Simulation summary

crystal, case, method, remark, ¹⁷O C_Q [MHz]
underdense amorphous InGaZnO4 of density 5.24 g/cm³, "O atom (bonded to 3 In; to 3 In and 1 Zn without the defect; 3.14 Å from the defect) at an O vacancy holding two H (charge +2; as one H on metal and a hydroxyl; the missing O was bonded to 2 Ga and 1 Zn; nearest metals Ga at 1.9 Å, Ga at 1.9 Å, Zn at 2.6 Å, In at 3.6 Å and Ga at 3.8 Å)", HSE06 on r²SCAN geometries, such values missed their lab check; a learned potential made the glass, 4.10